First-principles data

orthorhombic Sc₉Zr₄In₁₁ (Cmmm); r2SCAN meta-GGA; mean Bader basin volume (Sc) 14.1 Å³; mean Bader basin volume (Zr) 20.9 Å³; mean Bader basin volume (In) 29.8 Å³
tetragonal MgRu₂Zn (P4mm); r2SCAN meta-GGA; unscreened plasma energy of free electrons 2.56 eV; least unscreened plasma energy over polarisations 1.63 eV; lowest plasmon 11.43 eV; sunlight absorbed by an opaque piece 39 %; daylight through a 10 nm film 10 %; width of hyperbolic range 0.00 eV
tetragonal Ba₂Au₃Sn₄Ge (P4̄m2); r2SCAN meta-GGA; electrons per atom (filled shells, Sn 5p) 3.0; band centre from the Fermi level (filled shells, Sn 5p) -2.95 eV; electrons per atom (filled shells, Ge 4s) 1.6; band centre from the Fermi level (filled shells, Ge 4s) -8.34 eV; electrons per atom (filled shells, Ge 4p) 2.9; band centre from the Fermi level (filled shells, Ge 4p) -3.39 eV
Pd2Au5In4 (P2/m); r2SCAN meta-GGA; electrons per atom (filled shells, In 5p) 2.3; band centre from the Fermi level (filled shells, In 5p) -4.02 eV
orthorhombic Pt₁₄CuIn (Amm2); r2SCAN meta-GGA; quadrupole coupling size (In) 87.7 MHz; highest NQR line (In) 14.6 MHz
orthorhombic SrGa₄O₇ (Pmn2₁); r2SCAN meta-GGA; distance to the next valence band 0.00 eV
monoclinic Sr₆PN₂Cl₃ (C2/m); r2SCAN+rVV10; electron density of states mass 1.4 m_e; effective density of conduction states at 300 K 4e+19 per cm³; distance to the next conduction band 0.40 eV; hole mass 8.5 m_e; hole density of states mass 10 m_e; effective density of valence states at 300 K 8.5e+20 per cm³
orthorhombic Y₃Zn₃Ga₈ (Immm); r2SCAN meta-GGA; states at the Fermi level per eV per atom of its element (Y 4d) 0.62; states at the Fermi level per eV per atom of its element (Zn 3d) 0.014; states at the Fermi level per eV per atom of its element (Ga 4s) 0.054; states at the Fermi level per eV per atom of its element (Ga 4p) 0.18
orthorhombic LiCdIn₂Br₅ (Cmc2₁); r2SCAN+rVV10; field gradient Vzz (Li) 0.082 ×10²¹ V/m²; field gradient's asymmetry (Li) 0.37; quadrupole coupling size (Li) 0.079 MHz; highest NQR line (Li) 0.040 MHz; field gradient Vzz (Cd) 2.05 ×10²¹ V/m²; field gradient's asymmetry (Cd) 0.13
Cd2ScTaO6 (P21/c); r2SCAN meta-GGA; energy of formation -2.6 eV/atom
tetragonal Ni₆Zn₂CN (P4/mmm); r2SCAN meta-GGA; reflectance (450 nm) 34 %; reflectance (550 nm) 47 %; reflectance (633 nm) 46 %; reflectance (650 nm) 46 %
cubic TmBe₁₃ (Fm3̄c); r2SCAN meta-GGA; interband ε2 (3 eV) 14; interband ε2 (5 eV) 12